Calculated properties

When Zn5CdTe6 (#157) is calculated with HISS+SOC (remark: doubtful: it includes the strain energy of another functional's geometry), the E_mix (ref. ZnTe and CdTe, both P63mc) is 4.586 meV per atom.